- CsRbCa2AsSb [P4mm, #99]: DFT (r2SCAN) mean electronic dielectric constant ε∞ 5.424, static refractive index n(0) averaged over directions 2.329, birefringence (ne − no) -0.101